Calculated properties

We ran DFT (PBEsol) on a slab model of the (100) surface of intermetallic MoFePtNi (about 7 Å thick, with Mn for the outermost Fe) and found that its net magnetic moment μ is 0.6 μ_B/atom.

We ran DFT (r2SCAN) on a neutral Mn vacancy in a sheet of MnAsSe4 (36-atom cell, from the pure elements) and found that its energy of formation is 4.9 eV.